crystal  case  functional  vacuum work function [eV]
MgPdRhSc  (110) film, about 11 Å thick, with cadmium in place of the outermost magnesium  r2SCAN meta-GGA  4.1